Simulation summary

cubic Ta6WSi (space group Pm-3) by optB88-vdW => calculated energy gap 0.00 eV
trigonal Ho2CN2O2 (space group P-3m1), at 20 GPa by DFT-HSE06 => m_e* 0.71 m_0